Calculated properties

| Crystal | Space group | Case | Theory | Result |
|---|---|---|---|---|
| CuPrSi | P63/mmc, #194 | neutral Pr vacancy, μ_Pr at the Pr-rich limit | r2SCAN meta-GGA | formation energy 4.3 eV |
| bixbyite diindium trioxide | - | complex of an O self-interstitial and Ti on the In site | HSE06 hybrid DFT | Eb for Fermi level at the host's own trapped hole's level (energy cost of separating the pair) -0.30 eV; Eb for Fermi level in the middle of the gap (energy cost of separating the pair) 0.76 eV; Eb for Fermi level at the conduction band minimum (energy cost of separating the pair) 1.32 eV; Eb for neutral defects (energy cost of separating the pair) 0.78 eV |